crystal & symmetry & system & theory & remark & result \\
\hline
polar Pca2₁ orthorhombic HfO2 & - & (111) film, biaxial strain ε = -2%, uniform switching, spacer layer becoming polar and polar layer becoming spacer & r²SCAN & the same calculation in r2SCAN+rVV10 missed its lab check; real films switch at far lower fields & E_c,int from the path's maximum slope, forward direction 12.9 MV/cm; backward intrinsic coercive field (maximum-slope estimate from the switching path) 13.4 MV/cm \\
the gas-phase dissociative ionization e⁻ + MoH2F4 → MoH2F3⁺ (rearranged) + F + 2 e⁻ & - & - & B2GP-PLYP-D3(BJ)//ωB97X-D3(BJ) & not checked against measurements & thermochemical onset at 0 K 12.40 eV \\
S at the (10-11)[1-210] symmetric tilt grain boundary in hcp Ru & - & substitutional at Ru site, 1.52 solute atoms/nm² & LAK + Landauer transport & the same calculation in r2SCAN missed its lab check on pure metals' clean boundaries; may not be converged & excess specific resistance relative to the clean boundary 0.195 fΩ m²; specific resistance 0.483 fΩ m²; average electron reflection coefficient 44.0 %; G/A (Landauer) 0.9119 ×10¹⁵ S/m² \\
δ-ZnCl2(100) & - & reaction Zn* + 2 Cl* + 2 Hacac(g) → Zn vacancy + Zn(acac)2(g) + 2 HCl(g) at a top Zn atom (originally bonded to 4 Cl), 1.82 nm² cell & r2SCAN+rVV10 & this method missed its lab check on which materials etch & overall energy of reaction per atom etched 2.80 eV \\
the gas-phase ion-pair formation e⁻ + Ga(NEt2) → Ga⁻ + NEt2⁺ (rearranged) + e⁻ & - & - & CCSD(T)//ωB97X-D3(BJ) & not checked against measurements; an atom's spin-orbit lowering may be too small & thermochemical onset at 0 K 8.03 eV \\
isolated system of one neutral neon atom and one neutral bismuth atom & - & lowest unrestricted SCF solution located & scalar-relativistic r2SCAN & - & difference between the numbers of majority- and minority-spin electrons at 2 Å 3; difference between the numbers of majority- and minority-spin electrons at 2.2 Å 3; difference between the numbers of majority- and minority-spin electrons at 2.4 Å 3; difference between the numbers of majority- and minority-spin electrons at 2.6 Å 3; difference between the numbers of majority- and minority-spin electrons at 2.8 Å 3; difference between the numbers of majority- and minority-spin electrons at 3 Å 3 \\
scandium-doped zinc blende AlN, 41.7 at.% on the cation sublattice & - & zero pressure, one Al28Sc20N48 SQS & GGA-PBEsol & not checked against measurements & energy relative to the wurtzite phase 147.2 meV per formula unit \\
GaN, layered hexagonal, buckling suppressed by constraint, La dopant on 16.7% of cation sites & - & lattice-matched in plane to wurtzite (0001), biaxially strained by -2%, one SQS supercell (Ga40La8N48) & GGA-PBEsol & not checked against measurements & energy above the wurtzite film 448.3 meV per formula unit \\
a-Si3N4 slab carrying 4.3 F and 4.3 NH per nm² of surface & - & etch step F2(g) → F (on a further H) + F (on a further N), with the surface's N-H parted, which frees HF (the first reaction of F2 near the Si-N back bond of (*N)3SiF), at a site with one N that starts bonded to Si at 1.74, Si at 1.77 and Si at 1.79 Å, 1.16 nm² cell & rev-vdW-DF2//r2SCAN+rVV10 & not checked against measurements; one patch of a glass that a learned potential made; one site of one small amorphous model; the surface is metastable, as it has a lower form & reactant adsorption energy (negative if bound) -0.37 eV \\
the reaction SiO* → O* + Si* on Mo(110) precovered with 16.9 Si per nm² & - & 1.12 nm² cell & RPBE//rev-vdW-DF2 & the surface itself rearranges; the layer rearranges into a higher form than its reference, and a lower one may exist; the barrier may be too high, as the path starts above the reactants' lowest state & reverse activation energy relative to the separately adsorbed products 0.88 eV \\
pristine W(110) & - & tetrakis(dimethylamido)molybdenum adsorbed on a full inhibitor layer of butanethiol (bound by BuSH → C4H9* + S* + ½ H2; 2.7 per nm²), less one molecule per cell,, 1.48 nm² periodic slab, gas held at 10 Pa & transition-state theory on rev-vdW-DF2//r2SCAN+rVV10 & not checked against measurements; it binds more strongly between the inhibitors; its electronic state is in doubt; rates may be too high at low temperature; with estimated vibrations & log10 of the equilibrium fractional coverage of the molecular (non-dissociated) precursor state at 250 °C, ignoring its reactions -5.2 \\
cubic columbium (Nb) & Im-3m, no. 229 & substitutional Te solute on the Nb site at a coherent (112) twin boundary, after a lateral shift from the ideal structure & r²SCAN & not checked against measurements; the reference site may not be converged & segregation energy at the site closest to the fault plane (negative = bound) -0.092 eV \\